DFT results

A (010) surface slab of Ge1 Ni1 Y2 (slab thickness of about 8 Å, surface indexed in the ordered cell) was studied in GGA-PBEsol, where its cell parameter a equals 5.734 angstrom, its b-axis length equals 7.656 angstrom, its nearest-neighbor distance averaged over all atoms equals 2.600 angstrom and its vertical height h between the lowest and highest atoms equals 6.184 angstrom.
FeCo11Ni3Cu3 (space group P31m) (middle pair) was studied in r²SCAN, where its cell parameter a equals 4.292 angstrom, its cell parameter along the c axis equals 24.46 angstrom and its minimum Fe–Fe separation equals 3.970 angstrom.